Formula  Case  Theory  Remark  E(separated products) − E(separated reactants) [eV]
methylated amorphous SiO2 with 2.8 Si-CH3/nm² and 1.4 OH/nm² (model of SiOCH)  reaction O-H* + MoO2Cl2 → O-MoO2Cl* + HCl at a full inhibitor layer of butylphosphonic acid (bound by BuPO3H2 + OH* → PC4H10O3* + H2O; 0.7 per nm²), 1.45 nm² of surface per supercell  HSE06-D3(BJ)//r2SCAN+rVV10  not checked against measurements; one patch of a glass that a learned potential made; the separated products may be too high; the slab may have a lower form  0.31